Compound & Case & Functional & Remark & Infrared intensity (per cell, summed over both in-plane directions) [km/mol] \\
\hline
α-cristobalite SiO2(101) with 4.9 single silanols per nm² & band of the symmetric C-H stretch of CH3 bonded to In (2 modes per cell) at the reacting site after the step O-SiMe3* + InMe3 → O-InMe2* + SiMe4 (earlier: SiMe3(NMe2) binds at O-H and loses NMe2 as HNMe2), 1.6 nm² cell & PBEsol & not checked against measurements; another conformer than in r2SCAN+rVV10; the product may have lower forms; rough, from few k-points & 8.9 \\